According to HSE06, La2LiO3H (010) [Immm, No. 71] (9.3 Å film) has an electron affinity of 1.33 eV.
According to HSE03, HfMgN2 (10-10) [R-3m, No. 166] (3.7 Å film) has an electron affinity of 2.94 eV.
According to HSE06, Fe replacing Cr in AlCr [Fd-3m, No. 227] (1 in 16) (remark: doubtful: the moment doesn't fit the electron count, so bands are partly filled on this k-mesh) has a theoretical gap between filled and empty levels of 0.000 eV, a net spin moment of the cell of 2.5 μB and a largest spin moment on one atom of 3.509 μB.
According to HISS, a neutral Li vacancy defect in ordered Cs0.6Li0.4Br [Imm2, No. 44] (30-atom cell) has a theoretical widest gap near the Fermi level of 3.485 eV, a theoretical gap between filled and empty levels of 1.958 eV, a net spin moment of the cell of 1 μB and a largest spin moment on one atom of 0.415 μB.